We ran PBEsol on the (100) IrMg₂Ca surface (space group Cmcm, #63) (10.6-Å-thick slab) (remark: doubtful) and found that its density of states within about 0.2 eV of the Fermi level is 0.494 states/eV per atom. When the (001) Ti₃SiC surface (space group Pnma, #62) (5.9-Å-thick slab) is calculated with r2SCAN+D3(BJ)-ATM, the density of states within about 0.2 eV of the Fermi level is 0.946 states/eV per atom. We ran rMS-RPBEl on a free-standing 2D crystal of VSiTe (space group P4/nmm, #129) (1-layer slab) and found that its density of states within about 0.2 eV of the Fermi level is 0.589 states/eV per atom. When a (11-20) surface slab of NiLaSi₂ (~8 Å thick, indexed on the ordered crystal's axes, outermost La replaced by Ce) is calculated with PBEsol, the density of states within about 0.2 eV of the Fermi level is 1.410 states/eV per atom, the spin polarisation near the Fermi level is 68.60 % and the largest spin moment on one atom is 0.735 μB. We ran WC on GaZnIr₂ (space group P4/mmm, #123) and found that its density of states within about 0.2 eV of the Fermi level is 0.216 states/eV per atom and its mean Fermi velocity is 9.991 10⁵ m/s. We ran LDA on the (001) Y₃Te₂Se surface (space group I4/mmm, #139) (9.1-Å-thick slab) and found that its density of states within about 0.2 eV of the Fermi level is 0.449 states/eV per atom. When the (100) CoY₃ surface (space group Pnma, #62) (10.3-Å-thick slab) is calculated with HSE06, the density of states within about 0.2 eV of the Fermi level is 0.722 states/eV per atom. We ran SCAN+rVV10 on the (001) AuLa surface (space group Pnma, #62) (11.8-Å-thick slab) and found that its density of states within about 0.2 eV of the Fermi level is 1.025 states/eV per atom. When the (001) PdTeI surface (space group P4₂/mmc, #131) (11.2-Å-thick slab) is calculated with LDA, the density of states within about 0.2 eV of the Fermi level is 0.309 states/eV per atom. We ran HSE06 on tantalum monoxide (space group Pm-3m, #221) and found that its density of states within about 0.2 eV of the Fermi level is 0.203 states/eV per atom. We ran LDA on the (0001) tin ditelluride surface (space group P-3m1, #164) (22.8-Å-thick slab) and found that its density of states within about 0.2 eV of the Fermi level is 0.582 states/eV per atom. We ran AM05 on the (11-20) Ta₂Hf₂CN₃ surface (space group P-3m1, #164) (4.6-Å-thick slab) and found that its density of states within about 0.2 eV of the Fermi level is 0.658 states/eV per atom. We ran r2SCAN on a (010) surface slab of In₅AgLa₆ (thickness ≈ 8 Å, indexed as {110} in the underlying cubic cell) and found that its density of states within about 0.2 eV of the Fermi level is 0.992 states/eV per atom. We ran HSE06 on the (10-10) surface of SrAu6Si (space group R-3m) (3.9 Å film) and found that its density of states within about 0.2 eV of the Fermi level is 0.208 states/eV per atom. When Y4Ge2N (space group I4/mmm) is calculated with TM, the density of states within about 0.2 eV of the Fermi level is 0.738 states/eV per atom. When a free-standing 2D crystal of HfSTe (space group P3m1, #156) (thickness of 2 layers) is calculated with rVV10, the density of states within about 0.2 eV of the Fermi level is 0.245 states/eV per atom.